DFT results

Hf2S2Se4Zr (space group Cm), two-dimensional crystal, 1 monolayer / MACE-MPA-0+D3(BJ) (machine-learned potential) / E_form: -1.37 eV per atom
TaMoSe4 (space group Cm), neutral Se vacancy (site 2 of 4), 36-atom cell / LDA / electronic density of states near the Fermi level (within about 0.4 eV): 0.452 states/eV per atom
gamma-Ni2O4Si, In_Ni, 1 of 8 replaced / PBE / lattice parameter a: 8.224 angstrom / ⟨d⟩ from the doped site to its 6 NNs: 2.166 angstrom / ΔV_atom/V_atom: 3.769 %
scandium aluminum oxide (ScAlO3) (space group R3c) / SevenNet-l3i5 (machine-learned potential) (remark: without LO-TO splitting) / top zone-centre optical mode: 683 cm⁻¹